Calculated properties

hexagonal silicon carbide [P6₃/mmc]; DFT (PBE) (remark: doubtful: it includes the strain energy of another functional's geometry); E − E(P63mc) 781.5 meV/atom